Simulation summary

DFT (LDA) predicts that the radium strontium molybdenum oxide Ra₂SrMoO₆ [I4/m, No. 87] (compare: mixture) has a LDA equilibrium volume of 15.49 A^3/atom and an energy of formation ΔEf (DFT-LDA) of -2.925 eV per atom.